DFT results

orthorhombic Ir<sub>2</sub>Si (001)/cubic Si (110) Schottky contact, lattice match 2 by r2SCAN+rVV10 with HSE06 band edges (remark: this method failed a lab check: a barrier's change between two metals on one substrate) → electron barrier 0.592 eV, hole barrier 0.524 eV
In/AlAs (110) by r2SCAN with HSE06 band edges (remark: this method failed a lab check: a barrier's change between two contacts on one III–V crystal; this method failed a lab check: a barrier's change between two nitrides or other such compounds on Si or Ge) → electron barrier 1.15 eV, hole barrier 0.848 eV